Simulation summary

Compound  Symmetry  System  Method  Remark  Largest spin moment on one atom [μB]
KMnCl3  P4/mbm  (101) surface, 8.1 Å film  DFT (r2SCAN)  not the ground state  4.475